Computed values

Co (space group Fm-3m), step along [011] on the (100) surface, unreconstructed, one layer high, from the vicinal (5 -1 1) surface with terraces 6.1 Å wide | r2SCAN+rVV10 on rescaled PBEsol geometries (remark: such dipoles came out smaller than the few measured ones) | electric dipole moment of one repeat length of step (positive for work function change ΔΦ < 0): 0.007 D
N1 Ti1 (space group Fm-3m), close-packed B-type step (triangular microfacet) on the Ti-terminated (111) surface, single-height unreconstructed steps separated by 6.0 Å terraces on (331), edge termination ranked second in stability by PBEsol at the centre of the chemical potential window, lowest coordination number 2 on Ti, 0.33 N atoms missing per period with respect to bulk and terraces | LDA on rescaled PBEsol geometries (remark: such dipoles came out smaller than the few measured ones) | electric dipole moment of one repeat length of step (positive for work function change ΔΦ < 0): 0.464 D